r²SCAN+D3(BJ) gives C₈H₃₂N₄O₁₆P₄ (space group I4̄) (4 GPa) a theoretical band gap of 6.49 eV.